First-principles data

Compound & Symmetry & Method & Harmonic average of the effective mass of holes over crystal directions [m0] \\
\hline
Li4CaSb2 & R-3m & r2SCAN+rVV10 & 0.294 \\